DFT results

Calculations on HfPdCuIn intermetallic in F-43m (+3% (110) biaxial strain) with r2SCAN-L yield a volume of 17.6 Å³/atom.
Calculations on ordered ZnSn0.5Si0.5SbP in P1 with r2SCAN+rVV10 (remark: doubtful: it includes the strain energy of another functional's geometry) yield a formation energy of -0.14 eV/atom.